Computed values

crystal  space group  theory  result
C12H12O6P2  P2_1/c, #14  r²SCAN+rVV10  electron effective mass along an axis tilted 19 degrees from [10−1] 3.5 m_0; electron effective mass along the b axis 4.9 m_0; electron effective mass along an axis tilted 18 degrees from [101] 8.7 m_0
RbCeSe4  P4/nbm  r²SCAN+rVV10  effective mass of electrons in the (001) plane 0.68 m_0; c-axis electron effective mass 11 m_0
FeHgCl2  C2/m, #12  r²SCAN+U+rVV10  electron effective mass along the b axis 0.80 m_0; conduction-band effective mass along a 5.8 m_0
Mo2TlKO8  P-3m1, #164  r2SCAN meta-GGA  effective mass of electrons in the (001) plane 5.4 m_0
OsRa3O7  P4/mbm, #127  r2SCAN meta-GGA  effective mass of electrons in the (001) plane 1.5 m_0; c-axis electron effective mass 2.9 m_0
ZnCa3P  Pnma, #62  r²SCAN+rVV10  electron effective mass along the b axis 0.23 m_0; conduction-band effective mass along a 2.7 m_0; c-axis electron effective mass 2.7 m_0
PaPdPbSe3  P2_1/m, #11  r²SCAN+rVV10  conduction-band effective mass along a 0.87 m_0; electron effective mass along the b axis 1.4 m_0; m_e* (⊥ ab) 3.0 m_0
RhNaK2H6  P-3m1, #164  r2SCAN meta-GGA  effective mass of electrons in the (001) plane 0.81 m_0; c-axis electron effective mass 0.80 m_0
PbHgF6  R-3  r2SCAN meta-GGA  effective mass of electrons in the (001) plane 0.55 m_0; c-axis electron effective mass 0.48 m_0
HgAg2GeTe2S2  C2, #5  r²SCAN+rVV10  electron effective mass along the b axis 0.10 m_0; electron effective mass m_e* at 33° from the (001) normal 0.11 m_0; effective mass m_n* for electrons 33° away from the a axis 0.16 m_0
CoBi3O7  Ama2, #40  r²SCAN+U  c-axis electron effective mass 1.1 m_0; electron effective mass along the b axis 2.1 m_0; conduction-band effective mass along a 2.2 m_0
SrMgMnP2O8  P-1, #2  r²SCAN+U  effective mass m_n* for electrons 7° away from the a axis 0.48 m_0; electron effective mass m_e* at 15° from the (001) normal 0.50 m_0; conduction-band effective mass at 21° to the b direction 0.52 m_0
BaMnO4  P212121  r²SCAN+U  conduction-band effective mass along a 8.4 m_0; c-axis electron effective mass 12 m_0; electron effective mass along the b axis 15 m_0
CeCs2P2S7  C2, #5  r²SCAN+rVV10  electron effective mass along the b axis 11 m_0
K2PtTe2  Immm  r²SCAN+rVV10  conduction-band effective mass along a 0.25 m_0; electron effective mass along the b axis 0.32 m_0; c-axis electron effective mass 18 m_0
Ni6OF11  P1  r²SCAN+U  conduction-band effective mass along a 19 m_0